defect chalcopyrite CdAl$_2$Te$_4$, point defect $\mathrm{Te_{Cd}}$ by DD-RSH-CAM (remark: further charges may be stable) → double donor level (2+/+) above E$_v$ 0.30 eV, double donor level (2+/+) below E$_c$ 2.59 eV, donor level (+/0) above E$_v$ 0.75 eV, donor level (+/0) below E$_c$ 2.15 eV, transition level (0/2-) above E$_v$ 1.77 eV, transition level (0/2-) below E$_c$ 1.12 eV